{"formula": "InGaZnO₄ (amorphous, quench rate = 3 K/ps)", "case": "In atom (bonded to 6 O; 3.90 Å from the defect) at an O vacancy holding one H (charge +1; as H on metal; the missing O was bonded to 1 In, 1 Ga and 1 Zn; nearest metals In at 1.7 Å, Ga at 2.1 Å, Zn at 2.2 Å, Zn at 2.8 Å and Ga at 3.0 Å)", "xc": "r²SCAN", "remark": "such values missed their lab check, which had only other elements; a learned potential made the glass", "¹¹⁵In NQCC (C_Q) [MHz]": 162, "asymmetry parameter η of the electric field gradient tensor": 0.56}
{"formula": "reaction Si(CH3)3(OC(CF3)(CHC(CF3)(O)))* → hfac* + Si(CH3)3* on Cu(111)", "case": "hfac: hexafluoroacetylacetonate", "xc": "rev-vdW-DF2", "length of the breaking Si-O bond in the transition state [Å]": 2.22, "ν_imag of the transition state (magnitude, slab frozen) [cm-1]": 180, "net Bader charge of the adsorbate at the transition state [e]": -1.01, "ΔE_ZPE‡ for the forward reaction [eV]": -0.04}